DFT results

Compound & Case & Functional & Remark & Result \\
\hline
one Ca interstitial in phosphorus-doped silica glass with one P per eight Si & q = 0, mean over supercells & r²SCAN & the glass is a bond-switching model; a saddle is unconfirmed & Bader charge of Ca (at the transition state of migration) 1.66 e; net spin moment (at the transition state of migration) 0.0 μB; distance from Ca to its nearest atom (at the transition state of migration) 2.16 Å; strain energy of the glass (at the transition state of migration) 8.35 eV \\
Ca adatom on a free-standing 1T-TiS$_2$ monolayer containing a single top-layer S vacancy & adsorbed from above & r2SCAN+rVV10 & - & Bader charge of Ca 1.55 e; shortest Ca-S distance 2.66 Å; shortest Ca-Ti distance 3.30 Å \\